First-principles data

According to DFT-LDA, Al2SeS (P3m1) (+1.6% biaxial strain in the (0001) plane) has a calculated band gap of 1.02 eV.

At the DFT (PBE) level, the calcium zirconium nickel oxide Ca2Zr2Ni3O8 (I4/mmm) shows a density of states within about 0.4 eV of the Fermi level of 0.486 states/eV per atom.

According to DFT (PBE), PbCaHf2O6 (P4/mmm) (at 3 GPa) has a mean electron mass of 0.62 m_e.

At the DFT (PBEsol) level, zinc-blende InSb (F-43m) shows a Vickers hardness (empirical estimate) of 3.029 GPa, a longitudinal speed of sound in a polycrystal of 3.509 km/s, a transverse speed of sound in a polycrystal of 1.878 km/s and an elastic Debye temperature of 191.7 K. When it is measured, the Knoop hardness is 223 kgf/mm² (zincblende, 300 K), the longitudinal speed of sound is 3.7 km/s, the transverse speed of sound is 1.91 km/s (293 K) and the Debye temperature is 208 K (from elastic constants).

At the GW (G0W0 from PBE) level, ordered Ge0.5Sn0.5O2 (Cmmm) shows a calculated band gap of 2.24 eV.

According to PW91, FeCoPdNi (Pmmm) has a density of states within about 0.2 eV of the Fermi level of 0.716 states/eV per atom, a mean Fermi velocity of 3.496 10⁵ m/s, a spin polarisation near the Fermi level of -61.76 % and a largest spin moment on one atom of 2.873 μB.

At the DFT-LDA level, WMo2 intermetallic (P-3m1) shows a density of states within about 0.2 eV of the Fermi level of 0.571 states/eV per atom and a mean Fermi velocity of 7.621 10⁵ m/s.

At the DFT (PBEsol) level, dhcp Al shows a bulk modulus of 82 GPa. In the lab, Al (Fm-3m) shows a bulk modulus of 70 GPa.